When the (001) surface of Tl2HgSiTe4 in I-42m (17.5 Å film) is calculated with DFT (r2SCAN) (remark: doubtful: it includes the strain energy of another functional's geometry), the E_surf is 0.6 J/m^2.

When MgGa₁₁B₃N₃P₁₂ in Cm is calculated with DFT (r2SCAN), the lattice parameter along the a axis is 6.222 Å, the b-axis lattice constant is 10.77 Å and the lattice parameter c is 15.11 Å.

When the HfPdSi₂(010) surface in Pmc2₁ (thickness t = 7.0 Å) is calculated with DFT-PBEsol, the E_surf is 2.6 J/m^2.

We ran MS0 on substitutional Al on the Ge site (Al_{Ge}) in Cr₄InGeC₂ in P-6m2 (sublattice concentration 1/4) (remark: doubtful: it includes the strain energy of another functional's geometry) and found that its substitution energy E_sub is -3.7 eV.